Computed values

Zr₄GaSi in I422 | HSEsol+SOC | volume: 19 Å³/atom